SevenNet-0 (machine-learned potential) run on tetragonal Ca3RuFe2O9 in P4/mmm, #123 finished: volume per atom = 11.7 A^3/atom
DFT-r2SCAN run on tetragonal Ag2CuSbTe4 in I-4, #82 finished: volume per atom = 31.3 A^3/atom
PET-MAD-S 1.6 (machine-learned potential) run on trigonal RbLiPtF6 in P-31c, #163 finished: volume per atom = 16.4 A^3/atom
vdW-DF-cx run on KTlI2 in R-3m, at 2 GPa finished: volume per atom = 38.8 A^3/atom
DFT-r2SCAN run on MgSn4Se5 in I4/m finished: volume per atom = 26.5 A^3/atom
DFT-PBEsol run on TiIrO3 in R-3m finished: volume per atom = 11.0 A^3/atom
PET-MAD-S 1.6 (machine-learned potential) run on monoclinic HfMo3N4 in C2/m, #12 finished: volume per atom = 10.5 A^3/atom
DFT-HSE06 run on orthorhombic K2Li4SbAs in Pmm2, #25 finished: volume per atom = 25.4 A^3/atom